DFT results

Q: What does DFT (r2SCAN) give for Ba2La2NiAs4 (space group P-6m2, no. 187)?
A: The maximum local magnetic moment is 0.75 μB, the magnetization is 0.07 T and the absolute value of the spin polarization at EF is 85 %.

Task: estimate the DFT (r2SCAN) result for MgV2O5 (space group Cmcm, no. 63).
Answer: maximum local magnetic moment 0.69 μB, magnetization 0.00 T and energy of the lowest non-ferromagnetic order relative to the ferromagnetic state -5 meV per magnetic atom